DFT results

r2SCAN+rVV10 predicts that Sr2PdGe [Amm2] has a net moment of 0.00 μB/atom.
DFT (r2SCAN) gives Hf3Ti2Ge3 [P6_3/mcm] a net moment of 0.00 μB/atom.